- Mn2CoSb in Imm2: r2SCAN shear modulus 45.1 GPa, Young's modulus 114 GPa, Poisson ratio 0.26, density 7.96 g/cm³, hydrostatic bulk modulus 75.0 GPa, universal anisotropy index 0.88
- C<sub>9</sub>H<sub>9</sub>NO<sub>2</sub> in P-1: r²SCAN+rVV10 mean Bader charge (C) 0.30 e, mean Bader charge (H) 0.11 e, mean Bader charge (O) -1.21 e, mean Bader charge (N) -1.30 e
- Ba<sub>5</sub>Bi<sub>2</sub>Sb in Pbam: r²SCAN+rVV10 states at Fermi level with spin-orbit coupling 0.10 per eV per atom
- CsTl<sub>2</sub>FeF<sub>6</sub> in P2<sub>1</sub>/c: r²SCAN+U energy above hull 24 meV/atom, density 5.98 g/cm³, formation energy with spin-orbit coupling -2.425 eV/atom
- Y<sub>3</sub>Ga<sub>3</sub>Al<sub>2</sub> in Cmcm: r2SCAN magnetisation 0.076 T, spin polarisation at Fermi level 2 %
- Gd11Ni4In9 in Cmmm: r2SCAN field gradient Vzz (Ni) 6.62 ×10²¹ V/m², field gradient's asymmetry (Ni) 0.62, quadrupole coupling size (Ni) 25.9 MHz, highest NQR line (Ni) 13.8 MHz
- AgSnGeO<sub>5</sub> in C2/c: r2SCAN field gradient Vzz (Ag) -7.47 ×10²¹ V/m², field gradient's asymmetry (Ag) 0.36, field gradient Vzz (Sn) 5.36 ×10²¹ V/m², field gradient's asymmetry (Sn) 0.66, field gradient Vzz (Ge) 4.64 ×10²¹ V/m², field gradient's asymmetry (Ge) 0.03
- TiNbAl<sub>2</sub> in I-4m2: r2SCAN formation energy -0.37 eV per atom
- KCa2Cd2Sb3 in Pnma: r²SCAN+rVV10 volume 29.1 Å³ per atom
- Y<sub>4</sub>SeS<sub>3</sub> in P6<sub>3</sub>/mmc: r2SCAN nearest neighbours (Y–S) 2.72 Å, nearest neighbours (Y–Se) 2.94 Å
- CsSbTeO<sub>6</sub> in Imma: r2SCAN electron mass (along a) 0.28 m_e, electron mass (along c) 0.30 m_e, electron mass (along b) 0.30 m_e
- AcGaS<sub>3</sub> in C2/m: r²SCAN+rVV10 electrons per atom (filled shells, S 3p) 4.6, band centre from the valence band top (filled shells, S 3p) -2.01 eV
- Y2SnGe2 in P4/mbm: r2SCAN states at Fermi level with spin-orbit coupling 0.38 per eV per atom
- henmilite Ca2Cu[B(OH)4]2(OH)4 in P-1: r2SCAN bulk modulus 46 GPa
- Hf2RhIr in Cmcm: r2SCAN absorption of a small sphere in water (400 to 700 nm) 14 μm²/μm³, absorption of a small sphere in water (700 to 1350 nm) 4.4 μm²/μm³
- Sr2Pb2SmCu3O8 in P4/mmm, tetragonal: r2SCAN (remark: 4f levels left out) energy above hull 10 meV/atom, density 7.60 g/cm³, net moment without 4f moments 0.00 μB per formula unit, formation energy with spin-orbit coupling -1.881 eV/atom
- Ga<sub>7</sub>Sn in I4/mmm: r2SCAN volume 19.3 Å³ per atom
- LaAgAl<sub>2</sub>Si in I4mm: r2SCAN permittivity at 633 nm (ε1) 0.40, permittivity at 633 nm (ε2) 22
- ZrNi<sub>6</sub>Si<sub>4</sub> in P-6m2: r2SCAN volume 12.0 Å³ per atom
- ScMg4Pt15 in P4/mmm: r2SCAN interband ε2 (0.5 eV) 49, interband ε2 (0.75 eV) 36, interband ε2 (1 eV) 36, interband ε2 (1.25 eV) 32, interband ε2 (1.5 eV) 29, interband ε2 (2 eV) 26
- ThPoSe in Pnma: r²SCAN+rVV10 volume 29.2 Å³ per atom
- K<sub>3</sub>CeP<sub>2</sub> in Ibam: r²SCAN+rVV10 theoretical band gap 0.72 eV
- Zr<sub>3</sub>Pd<sub>3</sub>Bi<sub>4</sub> in I-43d: r2SCAN quadrupole coupling size (Bi) 213 MHz, highest NQR line (Bi) 35.5 MHz
- La2RuP in Amm2: r2SCAN colour CIELAB (L*) 79, colour CIELAB (a*) -1, colour CIELAB (b*) 2, colour CIELAB (C*) 2
- Ti<sub>10</sub>ZnSb<sub>5</sub> in I422: r2SCAN interband ε2 (0.5 eV) 56, interband ε2 (0.75 eV) 48, interband ε2 (1 eV) 34, interband ε2 (1.25 eV) 27, interband ε2 (1.5 eV) 23, interband ε2 (2 eV) 14
- Sc3Mg2Cu2 in Cmmm: r2SCAN quadrupole coupling size (Cu) 29.3 MHz, highest NQR line (Cu) 16.1 MHz
- BaUMoO<sub>6</sub> in C2/c: r²SCAN+U magnetic moment 0.00 μB per atom
- ZnV<sub>2</sub>O<sub>2</sub>F<sub>8</sub> in P-1: r²SCAN+rVV10 shifted to the HSE06 gap refractive index at 589 nm (at 32° from b) 1.63, refractive index at 589 nm (at 17° from a) 1.64, refractive index at 589 nm (nearly perpendicular to the ab plane) 1.82
- PbIn<sub>2</sub>O<sub>5</sub> in Cmcm: r2SCAN electrons per atom (filled shells, Pb 6s) 0.9, band centre from the valence band top (filled shells, Pb 6s) -6.85 eV, electrons per atom (filled shells, Pb 6p) 0.9, band centre from the valence band top (filled shells, Pb 6p) -3.11 eV, electrons per atom (filled shells, In 5s) 0.5, band centre from the valence band top (filled shells, In 5s) -4.55 eV
- PuNb2O8 in No. 12: r²SCAN+U magnetisation 0.17 T
- Fe2(SeO3)3 in P63/m: r²SCAN+U shifted to the HSE06 gap refractive index at 589 nm (across c) 1.99, refractive index at 589 nm (along c) 2.12
- Ti4Pd3Zn2 in P-3m1: r2SCAN interband ε2 (3 eV) 12, interband ε2 (5 eV) 11